First-principles data

Ru(CH3C(CH2)CH3)Cl(CO)3 on Al-terminated RuAl(100) | RPBE//rev-vdW-DF2 (remark: the same calculation in rev-vdW-DF2 missed its lab check) | formation energy (against Ru(s), CH4(g), H2O(g), HCl(g) and H2(g)): 8.26 eV
F interstitial in amorphous In-Ga-O (In:Ga = 2:1), fluoride site in the -1 state, F bound to 3 In (2.21, 2.22, 2.65 Å), EF at the CB edge, vs. ½F2 | HISS (remark: a learned potential made the glass; not checked against measurements; one site in one model; includes a lasting rearrangement of the glass) | formation energy (charge -1): -3.84 eV